First-principles data

We ran binary-encounter-Bethe (BEB) theory on Hartree-Fock orbitals with an ωB97M-V threshold on gaseous TiF4(NH3) (name: amminetetrafluorotitanium) (remark: not checked against measurements; Hartree-Fock's electronic state may differ from DFT's) and found that its total electron-impact ionization cross section at 200 eV is 8.30 Å², its total electron-impact ionization cross section at 500 eV is 5.52 Å² and its total electron-impact ionization cross section at 1000 eV is 3.52 Å².